{"compound": "monolayer of MoS2, then modified (S replaced by Cl: 1.4 per nm²)", "system": "recoil ejection of MoCl from the surface, kick along the outward normal to the group MoCl as a whole with ligands that it shared with its neighbours, which has 5 Mo-S and 2 Cl-Mo bonds to the surface and whose Mo lies 1.77 Å below the highest atom, 1.40 nm² cell at 0 K, one trajectory after a recoil of 15.32 eV", "method": "r2SCAN molecular dynamics", "perpendicular kinetic energy E_⊥ of MoCl at 12.62 fs [eV]": 11.80, "perpendicular kinetic energy E_⊥ of MoCl at 24.62 fs [eV]": 7.65, "perpendicular kinetic energy E_⊥ of MoCl at 42.08 fs [eV]": 5.75, "perpendicular kinetic energy E_⊥ of MoCl at 60.36 fs [eV]": 5.26, "perpendicular kinetic energy E_⊥ of MoCl at 78.56 fs [eV]": 4.78, "perpendicular kinetic energy E_⊥ of MoCl at 96.86 fs [eV]": 3.99}